DFT results

formula & symmetry & system & functional & remark & result \\
\hline
a-InGaZnO4 & - & In atom (with a share of the trapped electrons; neighbours O at 2.13, 2.16, 2.16 and 2.37 Å; nearest metal Zn at 2.58 Å; 4.56 Å from the defect) at interstitial H (charge -1; as a hydroxyl; nearest metals Ga at 2.5 Å, Ga at 2.5 Å, Zn at 2.6 Å, Zn at 3.0 Å and In at 3.3 Å) & HSE06 ΔSCF on r2SCAN geometries & not checked against measurements; a learned potential made the glass; it may ionize in a larger cell; metals trap two of the electrons, and in HSE06 such forms are almost never as stable as charge +1; includes a lasting rearrangement of the glass; without the cell's charged background, about 0.2 eV higher per unit of positive charge & In 3d core-level shift (CLS) from the mean In binding energy in the pristine film -1.01 eV \\
amorphous carbon hydrogenated to 36 at.% H (model composition C96H54) & - & one HCl molecule, at one cell's bottleneck, centred 1.69 Å from the nearest atom of the undisturbed glass, closest contact H to H 2.07 Å, at the transition state & r2SCAN+rVV10 & the glass is a bond-switching model; for the intact gas, which may also react with the glass & atoms-in-molecules (AIM) net molecular charge -0.04 e; molecular bond length 1.297 Å; largest single-atom displacement of the glass network 0.44 Å; E_strain (glass) 0.63 eV \\
adsorbate-free Cu(111) & - & O atom (bonded to C; O-C 1.15 Å) of intact adsorbed tricarbonyl(1,3-cyclohexadiene)ruthenium, coverage 1.14 per nm² & r2SCAN on r2SCAN+rVV10 geometries & at best metastable, as a reacted form is lower & O Bader charge (ground state) -1.16 e; net Bader charge of the core-ionized oxygen atom, core-hole charge included -0.73 e; ΔN_Bader of the adsorbate (core-hole state minus ground state, overestimates charge transfer) 0.83 \\
H-terminated Si(110) except at the reaction site & - & reaction Sb(CH3)3(g) → Sb(CH3)2* + CH3* (dissociative adsorption) at two bonded surface atoms (bare Si and bare Si), 1.25 nm² cell & RPBE//r2SCAN+rVV10 & r2SCAN+rVV10 missed its lab check on barriers; its electronic state is in doubt & activation energy from the adsorbed state 1.63 eV; transition state energy with respect to the isolated reactants 1.31 eV; reverse reaction barrier 2.77 eV \\
Mo(110), with half a layer of O in threefold hollows (2×1) & - & surface Mo atom (bonded to O and 10 Mo, and to As of the adsorbate; 1.1 Å below the adsorbate-free surface's top heavy atom) beside intact adsorbed AsH3, coverage 0.89 per nm² & r2SCAN+rVV10 & at best metastable, as a reacted form is lower & Mo–O bond length 2.14 Å; shortest Mo–Mo bond length 2.60 Å; maximum Mo–Mo bond length 3.24 Å; distance from surface Mo to the bonded As atom of the adsorbate 2.64 Å \\
α-quartz SiO2 & P3221 & Cu on Si's site, charge +1, spin 2, about C2 symmetry, nucleus: Cu with 4 O at 1.74 to 1.99 Å, part of the defect and with the most spin & DFT-HSE06 & transition-metal guests' couplings missed their lab check; a lower, rearranged state exists; much of the isotropic part may be the PAW potential's error; the orbital term is left out, and may be large & ⁶³Cu HFC principal component of least magnitude 96.7 MHz; principal copper-63 hyperfine component of intermediate magnitude -102 MHz; principal copper-63 hyperfine component of greatest magnitude -163 MHz; core-electron part A1c of the ⁶³Cu contact hyperfine coupling -69.9 MHz \\
SiCl4 + AlH3 → SiHCl3 + AlH2Cl (gas-phase ligand exchange) & - & - & ωB97M-V//ωB97X-D3(BJ) & - & Eckart tunneling correction factor for the highest transition state at 100 °C 1; Eckart tunneling correction factor for the highest transition state at 200 °C 1; Eckart tunneling correction factor for the highest transition state at 300 °C 1; Eckart tunneling correction factor for the highest transition state at 400 °C 1 \\
single Na atom adsorbed on a suspended 2H-WS2 monolayer & - & - & r2SCAN+rVV10 with spin–orbit coupling & a shallow level, mostly set by the cell's size; depends on the cell's size; such values missed their lab check & E(+1/0) - E_VBM 1.33 eV; E_CBM - E(+1/0) 0.39 eV; Fermi-level position of the +1/0 charge-state transition, with the vacuum level as zero -4.40 eV \\